Within PET-OMat-S (machine-learned potential), cubic Hf5SiN8 (F-43m) is found to have a lowest optical phonon at the zone centre (negative if imaginary) of 45.21 cm⁻¹.
trigonal Li2PtC2 (P-3m1) was studied in PBE, where its theoretical band gap equals 0.00 eV.
Within revTPSS, tetragonal Sr2Fe2OS2F2 (I4/mmm) (-1% uniaxial strain along [100]) is found to have a theoretical band gap of 0.00 eV.
hexagonal SbTaAs2I2 (P-6m2) was studied in rev-vdW-DF2, where its density of states within about 0.2 eV of the Fermi level equals 0.757 states/eV per atom.